Calculated properties

## In2GaSb3 [P3m1]
MACE-MPA-0 (machine-learned potential) results
polycrystalline shear modulus in the Voigt-Reuss-Hill approximation: 19.48 GPa
Young's modulus E in the Hill approximation: 50.80 GPa
elastic stiffness coefficient c11: 74.72 GPa
elastic stiffness coefficient c12: 29.58 GPa
elastic stiffness coefficient c13: 24.42 GPa
elastic stiffness coefficient c33: 82.21 GPa

## FeCuPdNi [Pmm2]
MACE-MPA-0 (machine-learned potential) results
polycrystalline shear modulus in the Voigt-Reuss-Hill approximation: 70.57 GPa
Young's modulus E in the Hill approximation: 185.8 GPa
Poisson's ratio (Voigt–Reuss–Hill average): 0.317
polycrystalline longitudinal sound velocity: 5.336 km s⁻¹
transverse sound velocity vt of the polycrystalline aggregate: 2.764 km s⁻¹
ΘD (elastic): 393.9 K

## Al4GaInSb6 [P3m1]
PET-OMat-S (machine-learned potential) results
polycrystalline shear modulus in the Voigt-Reuss-Hill approximation: 25.46 GPa
Young's modulus E in the Hill approximation: 64.26 GPa
elastic stiffness coefficient c11: 82.70 GPa
elastic stiffness coefficient c12: 28.30 GPa
elastic stiffness coefficient c13: 22.87 GPa
elastic stiffness coefficient c33: 91.52 GPa

## BC8 Si
DFT-LDA results
remark: doubtful
polycrystalline shear modulus in the Voigt-Reuss-Hill approximation: 61.04 GPa
Young's modulus E in the Hill approximation: 149.5 GPa
Poisson's ratio (Voigt–Reuss–Hill average): 0.224
Vickers hardness HV from an empirical formula: 9.217 GPa
polycrystalline longitudinal sound velocity: 8.095 km s⁻¹
transverse sound velocity vt of the polycrystalline aggregate: 4.827 km s⁻¹
measured: Si (Fd-3m): shear modulus 66.6 GPa (isotropic aggregate from single-crystal elastic data), Young's modulus 163 GPa, Poisson's ratio 0.28 (298 K), longitudinal speed of sound 8.95 km/s (298 K, isotropic average from elastic moduli), transverse speed of sound 5.35 km/s (298 K, isotropic average from elastic moduli); Si (cubic, Fd-3m): Knoop hardness 1150 kgf/mm², or 11.28 GPa (298 K)

## Al2Ta5C3 [R-3m]
SevenNet-l3i5 (machine-learned potential) results
polycrystalline shear modulus in the Voigt-Reuss-Hill approximation: 77.25 GPa
Young's modulus E in the Hill approximation: 204.6 GPa
elastic stiffness coefficient c11: 290.1 GPa
elastic stiffness coefficient c12: 138.4 GPa
elastic stiffness coefficient c13: 149.8 GPa
elastic stiffness coefficient c33: 291.4 GPa

## Zn2Hg3Cd3Se8 [Cmm2]
GGA-PBEsol results
polycrystalline shear modulus in the Voigt-Reuss-Hill approximation: 17.03 GPa
Young's modulus E in the Hill approximation: 46.28 GPa
Poisson's ratio (Voigt–Reuss–Hill average): 0.359
polycrystalline longitudinal sound velocity: 3.425 km s⁻¹
transverse sound velocity vt of the polycrystalline aggregate: 1.608 km s⁻¹
ΘD (elastic): 180.1 K

## Ta5ZrC6 [P-3m1]
PET-OMAD-S (machine-learned potential) results
polycrystalline shear modulus in the Voigt-Reuss-Hill approximation: 162.0 GPa
Young's modulus E in the Hill approximation: 409.8 GPa
elastic stiffness coefficient c11: 496.4 GPa
elastic stiffness coefficient c12: 164.5 GPa
elastic stiffness coefficient c13: 211.9 GPa
elastic stiffness coefficient c33: 441.6 GPa

## Fe2CoNi [Pmm2]
EAM (force field) results
remark: doubtful: it relaxed to a cell whose proportions differ from the given one's by over 8%
polycrystalline shear modulus in the Voigt-Reuss-Hill approximation: 54.52 GPa
Young's modulus E in the Hill approximation: 146.7 GPa
Poisson's ratio (Voigt–Reuss–Hill average): 0.345
polycrystalline longitudinal sound velocity: 5.264 km s⁻¹
transverse sound velocity vt of the polycrystalline aggregate: 2.561 km s⁻¹
ΘD (elastic): 380.1 K